At the LAK on r²SCAN geometries level, a Ga atom (bonded to 4 O at 1.83 to 1.88 Å) in amorphous InGaZnO4 cooled from the melt at 3 K/ps (melt-quench model no. 3, without defects) (remark: such values missed their lab check; a learned potential made the glass) shows a quadrupole coupling C_Q of ⁷¹Ga of 16.2 MHz.
According to scalar-relativistic r²SCAN, a free pair of neutral magnesium and iridium atoms (Φ = V/VC, with VC the bare-nucleus Coulomb repulsion, lowest electronic state found) (remark: not checked against measurements) has a screening function (0.25 Å apart) of 0.164, a screening function (0.3 Å apart) of 0.126, a screening function (0.35 Å apart) of 0.0983, a screening function (0.4 Å apart) of 0.0784, a screening function (0.45 Å apart) of 0.0630 and a screening function (0.5 Å apart) of 0.0507.
At the r²SCAN+rVV10//rev-vdW-DF2 level, the reaction Ru(EtCp)2* → Ru(EtCp)* + (EtCp)* on Ru(10-11) (remark: this method puts whole depositions too far uphill) shows a reaction energy (each species adsorbed separately) of -3.20 eV.
According to PBEsol ΔSCF on r²SCAN+rVV10 geometries, a C atom (in CH3; bonded to 3 H, and to Ir of the surface) of the adsorbed product of the step InMe3 → InMe2* + Me* on clean Ir(111) (θ = 0.98 nm⁻²) (remark: its lab check passed, but had no case like this; the product may have lower forms) has a core-level C 1s binding energy (from the Fermi level, calibrated to one measured line) of 282.92 eV.
At the transition-state theory on r²SCAN+rVV10 level, B2H6 adsorbed on bare Si(100) slab with buckled Si–Si dimers in p(2×2) periodicity (10 Pa gas pressure, 1.18 nm² cell) shows a log10 of the equilibrium fractional coverage by the intact molecule, ignoring reactions (250 °C) of -7.5.
At the r²SCAN+rVV10 level, rock salt AlN (at zero stress) shows a mean Bader charge of Al of 2.55 e and a mean Bader charge of N of -2.55 e.
At the r²SCAN+rVV10 level, the reaction Si-CH3 + H2 → Si-H + CH4 of one molecule with one Si-CH3 bond in Si27C18O45H54 model of porous organosilicate glass (SiCOH) with two methyls for every three silicon atoms (avg. over 3 typical bond sites) (remark: barely checked against measurements; the glass is a bond-switching model; probably about 0.2 eV too low, to judge by coupled cluster on molecules) shows a transition-state energy (relative to the free gas and the empty glass) of 2.96 eV and an activation barrier (from the molecule's lowest state beside the bond) of 3.03 eV.
According to rev-vdW-DF2, surface-bound CH3CHNCH3 on aluminum-terminated θ-CuAl2(001) has a zero-point energy change on adsorption of 0.04 eV, a net Bader charge on the adsorbate of -1.62 e, a work function change on adsorption (one adsorbate per 1.46 nm²) of -0.29 eV and a highest harmonic wavenumber of the adsorbate of 2990 cm-1.
According to PW6B95-D3(BJ)//ωB97X-D3(BJ), the gas-phase silylation reaction AlCl3 + SiH2Cl2 → Al(SiHCl2)Cl2 + HCl (remark: not checked against measurements) has an activation enthalpy at 298 K (from separated reactants, singlet path) of 157.3 kJ/mol.
According to a collision-limit estimate on ωB97M-V//PBE0-D3(BJ), the gas-phase reaction SnMe3(OSiH3) → SnMe2(OSiH3) + Me (remark: not checked against measurements) has a log10 of an upper bound on the high-pressure rate constant in s⁻¹ (200 °C) of -14.1, a log10 of an upper bound on the high-pressure rate constant in s⁻¹ (300 °C) of -8.5 and a log10 of an upper bound on the high-pressure rate constant in s⁻¹ (400 °C) of -4.5.
At the rev-vdW-DF2 level, the band of the O-H stretch of OH bonded to Si (2 modes per cell) at the reacting site before the step O-H* + Hf(NEtMe)4 → O-Hf(NEtMe)3* + HNEtMe on α-cristobalite SiO2(101) surface with 4.9 single silanol groups per nm² (cell area 1.6 nm²) shows a mean length of the stretching bonds of 0.976 Å.
At the HSE06 + Boltzmann transport with a constant mean free path level, HfRe2 [P63/mmc] (r2SCAN structure) (remark: the same calculation in r2SCAN missed its lab check) shows an ordinary weak-field Hall coefficient at 295 K (negative if electron-like) (field along a) of -1.31 ×10⁻¹⁰ m³/C, an ordinary weak-field Hall coefficient at 295 K (negative if electron-like) (field along c) of 4.05 ×10⁻¹⁰ m³/C and an ordinary weak-field Hall coefficient at 295 K (negative if electron-like) (averaged over directions) of 0.477 ×10⁻¹⁰ m³/C.
According to LC-ωPBE-D3(BJ)/SMD//B3LYP-D4 with no outer waters and a literature proton hydration energy, the aqueous half-reaction [Mn(H2O)6]³⁺ + e⁻ ⇌ [Mn(H2O)6]²⁺ (remark: the same calculation in ωB97M-V/SMD missed its lab check; the method's mean absolute error on like measurements is 0.44 V) has a standard reduction potential vs SHE of 2.44 V.
At the ωB97M-V/SMD//B3LYP-D4 level, the aqueous reaction HCl + SiH2(SiH3)2 → SiH2Cl(SiH3) + SiH4 (undissociated molecules at 1 mol/L in pure water, no explicit solvent) (remark: checked against only a few measurements) shows a Gibbs energy of reaction at 25 °C of -83.7 kJ/mol and an electronic energy of reaction of -82.0 kJ/mol.
According to spin-polarized r²SCAN+rVV10 on geometries relaxed without spin, a shorted BaTiO3-based FeCAP (P4mm phase, (001) orientation) with Pd(001) electrodes (16 cation planes thick, ending in TiO2 below and BaO above, fcc Pd strained to fit the film, abrupt single-domain model, polarized toward the top interface) (remark: the same calculation in HSE06 missed its lab check) has an electron barrier (interface that the polarization points away from) of 0.60 eV, an electron barrier (interface that the polarization points toward) of 0.72 eV, a hole barrier (interface that the polarization points away from) of 1.63 eV and a hole barrier (interface that the polarization points toward) of 1.50 eV.
At the HISS level, a regular Si-Si bond with added 2 H near the interface of Si4O5N2 on Si(001) (1.0 angstroms inside the silicon from interface 1) (remark: one site in one model; not checked against measurements) shows a binding energy (positive if bound) relative to 2 free H atoms (charge +2 before and after) of 6.02 eV, a binding energy (positive if bound) relative to 2 free H atoms (charge 0 before and after) of 4.70 eV, a binding energy (positive if bound) relative to 2 free H atoms (Fermi level at the VBM of Si) of 4.94 eV, a binding energy (positive if bound) relative to 2 free H atoms (Fermi level at mid-gap of Si) of 4.70 eV and a binding energy (positive if bound) relative to 2 free H atoms (Fermi level at the CBM of Si) of 4.70 eV.